Simulation summary

Formula; System; Method; Remark; net Rh deposition per ALD cycle at 100 °C [atoms/nm²]
thermal ALD of Rh on Rh(100) using sequential pulses of CpRh(cod), O3 and H2; doses: 10 Pa for 2 s then 100 Pa for 10 s then 100 Pa for 10 s, with 5 s purges, cod: 1,5-cyclooctadiene; a mean-field microkinetic model on optB88-vdW//rev-vdW-DF2 (worse than guessing on published processes); "this model missed its lab check; the model has no sink for the precursor's carbon, so any that stays limits growth; saturation is unsure, as dense layers rebuild the surface; no growth of Rh; that may be false, as this functional puts deposition too far uphill"; 0.00